Computed values

Task: estimate the r²SCAN result for VCrNiPt in Pmmm, #47.
Answer: average net Bader charge per V atom 1.06 e, average net Bader charge per Cr atom 0.70 e, average net Bader charge per Ni atom -0.34 e and average net Bader charge per Pt atom -1.41 e

Q: What does r2SCAN+rVV10 give for Cs₂TlVSe₄ in I-42m, #121?
A: The average net Bader charge per Cs atom is 0.79 e, the average net Bader charge per Tl atom is 0.52 e, the average net Bader charge per V atom is 1.44 e and the average net Bader charge per Se atom is -0.88 e.

Q: What does r²SCAN give for ScMg₃Pd₄ in P4/mmm, #123?
A: The average net Bader charge per Sc atom is 1.61 e, the average net Bader charge per Mg atom is 1.58 e and the average net Bader charge per Pd atom is -1.59 e.

Q: What does r2SCAN+rVV10 give for Sr₅Si₂I₂ in Cmce, #64?
A: The average net Bader charge per Sr atom is 1.33 e, the average net Bader charge per Si atom is -2.39 e and the average net Bader charge per I atom is -0.93 e.

Task: estimate the r²SCAN result for Am₂O₂Cl in P-3m1, #164.
Answer: average net Bader charge per Am atom 1.77 e, average net Bader charge per O atom -1.36 e and average net Bader charge per Cl atom -0.83 e

Task: estimate the r²SCAN result for orthorhombic CaHfO₃.
Answer: average net Bader charge per Ca atom 1.60 e, average net Bader charge per Hf atom 2.69 e and average net Bader charge per O atom -1.43 e

Q: What does r2SCAN+rVV10 give for CsPdHBr₆ in P-1, #2?
A: The average net Bader charge per Cs atom is 0.86 e, the average net Bader charge per Pd atom is 0.70 e, the average net Bader charge per H atom is 0.28 e and the average net Bader charge per Br atom is -0.31 e.

Q: What does r²SCAN give for Y₃Co₂Pt in P4/mmm, #123?
A: The average net Bader charge per Y atom is 1.53 e, the average net Bader charge per Co atom is -1.41 e and the average net Bader charge per Pt atom is -1.78 e.